Computed values

## (11-20)-oriented In2GaAl2P5 surface (space group R3m), film 8.0 angstroms in thickness
PBEsol results
surface energy γ: 0.8 J/m^2

## ZnSnO3 (space group C2/m), (001) surface, 7.6 Å film
PBE results
surface energy γ: 0.8 J/m^2

## (11-20)-oriented wurtzite cadmium telluride surface, film 9.3 angstroms in thickness
PET-OMat-S+D3(BJ) (machine-learned potential) results
surface energy γ: 0.3 J/m^2

## (100)-oriented PtNiSi surface (space group I-4m2), film 7.8 angstroms in thickness
SevenNet-0 (machine-learned potential) results
surface energy γ: 1.4 J/m^2

## (10-10)-oriented hcp iridium surface (space group P63/mmc), film 9.4 angstroms in thickness
vdW-DF-C09 results
surface energy γ: 3.4 J/m^2

## CaF2 (calcium fluoride) (space group Pnma), (010)-oriented surface, film 7.1 angstroms in thickness
r2SCAN results
surface energy γ: 0.7 J/m^2
experimental value: CaF2 (phase not stated): surface energy 0.45 J/m² (78 K)

## Nb2CN (space group R-3m), (11-20) surface, 7.8 Å film
PBEsol results
surface energy γ: 3.0 J/m^2

## Ti3O5 (space group Cmcm), (001) surface, 14.6 Å film
PBE results
remark: doubtful: it includes the strain energy of another functional's geometry
surface energy γ: 0.9 J/m^2

## (100)-oriented beta-copper gallium oxide surface, film 10.7 angstroms in thickness
r2SCAN results
surface energy γ: 0.9 J/m^2

## CdV2O6 (cadmium metavanadate) (space group C2/m), (010)-oriented surface, film 7.2 angstroms in thickness
PBEsol results
surface energy γ: 0.5 J/m^2

## (101)-oriented β-elemental mercury surface, film 12.5 angstroms in thickness
PBEsol results
surface energy γ: 0.3 J/m^2

## (100)-oriented TaAsP surface (space group C2/m), film 15.9 angstroms in thickness
PET-OMat-S (machine-learned potential) results
surface energy γ: 1.3 J/m^2

## TiN (titanium mononitride), (001)-oriented surface, film 10.6 angstroms in thickness
PBE results
surface energy γ: 1.2 J/m^2

## (11-20)-oriented Ga4AlAs5 surface (space group Cm), film 6.0 angstroms in thickness
SevenNet-0+D3(BJ) (machine-learned potential) results
surface energy γ: 0.8 J/m^2

## Ni3Te2 (space group P21/m), (010) surface, 3.7 Å film
PBE results
remark: doubtful: it includes the strain energy of another functional's geometry
surface energy γ: 0.8 J/m^2

## NbW3 (space group Cmmm), (010) surface, 6.8 Å film
r2SCAN results
surface energy γ: 3.3 J/m^2

## Ga2PAs (space group P-4m2), (100) surface, 5.9 Å film
PBEsol+D3 results
remark: doubtful: it includes the strain energy of another functional's geometry
surface energy γ: 1.0 J/m^2

## YSc2InN4 (space group I-4m2), (100) surface, 4.6 Å film
PBEsol results
surface energy γ: 1.0 J/m^2

## (100)-oriented Ti5VN6 surface (space group C2/m), film 6.3 angstroms in thickness
PET-OMat-S (machine-learned potential) results
surface energy γ: 1.0 J/m^2

## SrCO3 (strontium carbonate) (space group Pnma), (110)-oriented surface, film 8.4 angstroms in thickness
SevenNet-l3i5 (machine-learned potential) results
surface energy γ: 0.6 J/m^2

## (111)-oriented bcc iron surface (space group Im-3m), film 8.2 angstroms in thickness
EAM (force field) results
surface energy γ: 2.0 J/m^2
experimental value: Fe (bcc, Im-3m): mean surface energy 2.1 J/m²

## (010)-oriented V2TaMoC4 surface (space group C2/m), film 7.5 angstroms in thickness
vdW-DF-cx results
remark: doubtful: it includes the strain energy of another functional's geometry
surface energy γ: 3.5 J/m^2

## (11-20)-oriented NiFe surface (space group P-6m2), film 4.9 angstroms in thickness
PET-OMat-S (machine-learned potential) results
surface energy γ: 2.4 J/m^2

## (001)-oriented Pt2Mo-type VNi2 surface (space group Immm), film 3.8 angstroms in thickness
PET-OMat-S (machine-learned potential) results
surface energy γ: 2.6 J/m^2

## Tl2CdSnTe4 (space group I-42m), (100) surface, 8.7 Å film
r2SCAN+rVV10 results
remark: doubtful: it includes the strain energy of another functional's geometry
surface energy γ: 0.3 J/m^2

## (010)-oriented Ti2SO surface (space group Imm2), film 6.1 angstroms in thickness
SevenNet-0+D3(BJ) (machine-learned potential) results
surface energy γ: 1.7 J/m^2

## (10-10)-oriented MgZnSe2 surface (space group P63mc), film 3.6 angstroms in thickness
PBE results
surface energy γ: 0.3 J/m^2

## (100)-oriented CaPd2As2 surface (space group I4/mmm), film 6.5 angstroms in thickness
revPBE results
remark: doubtful: it includes the strain energy of another functional's geometry
surface energy γ: 0.8 J/m^2

## (001)-oriented AgCu surface (space group C2/m), film 8.6 angstroms in thickness
EAM (force field) results
surface energy γ: 1.2 J/m^2

## (100)-oriented HfZrCu surface (space group I4mm), film 6.3 angstroms in thickness
r2SCAN+SOC results
remark: doubtful: it includes the strain energy of another functional's geometry
surface energy γ: 2.1 J/m^2

## (101)-oriented Cs2SnBr2I4 surface (space group I4/mmm), film 20.5 angstroms in thickness
revPBE results
remark: doubtful: it includes the strain energy of another functional's geometry
surface energy γ: 0.0 J/m^2

## BaCdSbF (space group P4/nmm), (100) surface, 4.6 Å film
PET-OMat-S+D3(BJ) (machine-learned potential) results
surface energy γ: 0.6 J/m^2